Calculated properties

PBEsol+U+V predicts that RbCoF3 in Pm-3m has a d character of the VBM (PBEsol+U+V) of 49 %, a mean Hubbard parameter U from linear-response calculations of 7.23 eV and an average intersite interaction V with the ligands from linear-response theory of 1.26 eV. PBEsol+U+V gives BaFe(SO4)2 in R-3 a d character of the VBM (PBEsol+U+V) of 12 %, a mean Hubbard parameter U from linear-response calculations of 7.88 eV and an average intersite interaction V with the ligands from linear-response theory of 1.23 eV. PBEsol+U+V gives Li3FeIn2O6 in C2/m a d character of the VBM (PBEsol+U+V) of 11 %, a mean Hubbard parameter U from linear-response calculations of 5.61 eV and an average intersite interaction V with the ligands from linear-response theory of 0.72 eV. PBEsol+U+V gives He2FeZrF6 in I4/mmm a d character of the VBM (PBEsol+U+V) of 84 %, a mean Hubbard parameter U from linear-response calculations of 7.41 eV and an average intersite interaction V with the ligands from linear-response theory of 1.43 eV.